Simulation summary

| Compound | System | Method | Remark | Formation energy (against CH4(g) and H2(g)) [eV] | Change in adsorption energy from the clean surface (positive if weaker) [eV] |
|---|---|---|---|---|---|
| adsorbed atomic C on Co/Si-terminated, (100)-oriented CoSi predosed with Si to a coverage of 12.8 × 10¹⁴ adatoms/cm² | lateral cell area: 1.17 nm² | rev-vdW-DF2 | this method missed its lab check on clean surfaces; the surface itself rearranges | 2.21 | -0.35 |